First-principles data

PBE gives La4LuSc3O12 [P-1, no. 2] a directionally averaged hole effective mass (harmonic mean) of 1.074 m_e.

TPSS predicts that ordered Ge0.25Si0.75O2 [Cmmm, no. 65] (biaxially strained by +0.8% in the (001) plane) has a directionally averaged hole effective mass (harmonic mean) of 1.283 m_e, a total energy per atom referenced to zero strain of 1.429 meV atom⁻¹ and a ⟨σ_∥⟩ (tension positive) of 3.704 GPa.

PBEsol gives neodymium oxybromide [Cmme, no. 67] ([100] axis strained uniaxially by +1.5%) (remark: doubtful: the gap is so narrow that the bands may be inverted) a directionally averaged hole effective mass (harmonic mean) of 8.393 m_e.

LDA predicts that ordered Sn0.5Si0.5O2 [I-4m2, no. 119] has a directionally averaged hole effective mass (harmonic mean) of 2.646 m_e.

PBEsol gives cubic barium titanate (+5.4% shear deformation between [001] and [110]) a directionally averaged hole effective mass (harmonic mean) of 0.575 m_e.

PBEsol+D3(BJ) gives LiCuO [I4/mmm] (+1.12% shear strain between [110] and [001]) a directionally averaged hole effective mass (harmonic mean) of 2.545 m_e, a total energy per atom referenced to zero strain of 0.106 meV atom⁻¹ and a τ_shear of 0.270 GPa.

PBE predicts that KAuS5 [Ibam] (+3.6% shear strain between [010] and [001]) (remark: doubtful: the differences between the cells may be largely numerical noise or rounding) has a directionally averaged hole effective mass (harmonic mean) of 1.802 m_e.

LAK gives Ga4AlP5 [R3m] (+2.25% shear strain between [11-20] and [1-100]) a directionally averaged hole effective mass (harmonic mean) of 0.297 m_e.

optB88-vdW predicts that Pb2HfZrO6 [I4mm, no. 107] (at p = 5 GPa) has a directionally averaged hole effective mass (harmonic mean) of 0.533 m_e.

PBE predicts that ScNaF4 [R-3m] (+2.4% uniaxial strain along [0001]) (remark: doubtful) has a directionally averaged hole effective mass (harmonic mean) of 3.008 m_e.

r2SCAN gives SnGeSiO6 [P2, no. 3] (remark: doubtful) a directionally averaged hole effective mass (harmonic mean) of 2.753 m_e.

PBEsol gives Cd3ZnSeTe3 [R3m, no. 160] a directionally averaged hole effective mass (harmonic mean) of 0.140 m_e.

GLLB-SC gives β-silicon nitride a directionally averaged hole effective mass (harmonic mean) of 1.074 m_e.

PBE gives lithium niobite [P63/mmc, no. 194] ([0001] axis strained uniaxially by -3.6%) a directionally averaged hole effective mass (harmonic mean) of 0.608 m_e, a total energy per atom referenced to zero strain of 10.35 meV atom⁻¹ and an applied uniaxial stress (σ > 0 for tension) of -9.118 GPa.

PBEsol predicts that Mg2GeSiN4 [P21] (+0.5% biaxial strain in the (010) plane) has a directionally averaged hole effective mass (harmonic mean) of 1.583 m_e, a total energy per atom referenced to zero strain of 0.577 meV atom⁻¹ and a ⟨σ_∥⟩ (tension positive) of 1.779 GPa.

PBEsol predicts that In2GaAlP4 [R3m, no. 160] has a directionally averaged hole effective mass (harmonic mean) of 0.200 m_e.

PBE predicts that ScLaSi2O7 [C2, no. 5] (remark: doubtful) has a directionally averaged hole effective mass (harmonic mean) of 2.027 m_e.

PBEsol predicts that AlH3 [R-3c] (+1% uniaxial strain along [0001]) (remark: doubtful) has a directionally averaged hole effective mass (harmonic mean) of 2.526 m_e.

GLLB-SC predicts that ordered W0.5Mo0.5Se2 [P-6m2, no. 187] (biaxially strained by +1.2% in the (0001) plane) has a directionally averaged hole effective mass (harmonic mean) of 0.844 m_e.

PBEsol gives InAl5N6 [P3m1, no. 156] (in the InGa5N6 lattice) a directionally averaged hole effective mass (harmonic mean) of 0.726 m_e.

AM05 gives Zn3SeTe2 [P3m1, no. 156] a directionally averaged hole effective mass (harmonic mean) of 0.190 m_e, an arithmetic mean of the Voigt and Reuss shear moduli of 25.35 GPa, a Hill Young's modulus E_H of 65.29 GPa, an elastic stiffness constant C11 of 90.26 GPa and an elastic stiffness constant C12 of 33.99 GPa.

PBE gives Ba3ZrSn2O9 [Cmmm, no. 65] (in the Ba3ZrTi2O9 lattice) (remark: doubtful) a directionally averaged hole effective mass (harmonic mean) of 1.092 m_e.

PBE gives GeZrO4 [Pmmn, no. 59] a directionally averaged hole effective mass (harmonic mean) of 1.709 m_e.

PBEsol predicts that Al4PAs2Sb [P3m1] has a directionally averaged hole effective mass (harmonic mean) of 0.271 m_e, an arithmetic mean of the Voigt and Reuss shear moduli of 35.98 GPa, a Hill Young's modulus E_H of 91.94 GPa, an elastic stiffness constant C11 of 121.8 GPa and an elastic stiffness constant C12 of 46.95 GPa.

LDA gives Cs4ZrGeCl12 [R-3m, no. 166] (remark: doubtful) a directionally averaged hole effective mass (harmonic mean) of 2.200 m_e.

PBE+rVV10L predicts that SrZrO2Br2 [P4mm, no. 99] has a directionally averaged hole effective mass (harmonic mean) of 1.518 m_e.

PBEsol predicts that Li2TaNbO6 [R-3, no. 148] has a directionally averaged hole effective mass (harmonic mean) of 1.744 m_e.

PBE gives hafnium oxide [Pca21, no. 29] (biaxially strained by -1% in the (001) plane) a directionally averaged hole effective mass (harmonic mean) of 1.944 m_e, a total energy per atom referenced to zero strain of 3.482 meV atom⁻¹ and a ⟨σ_∥⟩ (tension positive) of -4.649 GPa.

PBE gives SnGeTiSiO8 [Imm2, no. 44] a directionally averaged hole effective mass (harmonic mean) of 1.653 m_e.

PBE+D3(BJ) gives antimony trisulfide [R-3m, no. 166] (biaxially strained by -1% in the (0001) plane) (remark: doubtful: the gap is so narrow that the bands may be inverted) a directionally averaged hole effective mass (harmonic mean) of 0.268 m_e.

WC predicts that B3SbAs2 [Imm2, no. 44] has a directionally averaged hole effective mass (harmonic mean) of 0.230 m_e.

LDA gives Y2AlN3 [R3] (remark: doubtful) a directionally averaged hole effective mass (harmonic mean) of 0.884 m_e.